We ran PBE+D3(BJ) on an isolated sheet of ordered WSe1.5S0.5 (Cm) (2-layer stack) and found that its mean distance to the nearest neighbour is 2.471 Å, its height between the outermost atoms is 9.820 Å and its mean spacing of the layers is 6.365 Å. We ran GGA-PBE on the Sc2InAlN4 (010) surface (C2/m) (7.9 Å thick layer) and found that its mean distance to the nearest neighbour is 2.059 Å, its distance between the film's outermost nuclei is 6.376 Å and its shortest distance between two atoms is 1.905 Å. When the (001) surface of wulfenite (PbMoO4) (I41/a) (6.2 Å film) is calculated with GGA-PBE, the mean distance to the nearest neighbour is 1.899 Å, the distance between the film's outermost nuclei is 4.811 Å and the shortest distance between two atoms is 1.738 Å. We ran GGA-PBEsol on the BaSi (100) surface (Cmcm) (7.4 Å thick layer) and found that its mean distance to the nearest neighbour is 2.872 Å, its distance between the film's outermost nuclei is 4.784 Å and its shortest distance between two atoms is 2.410 Å.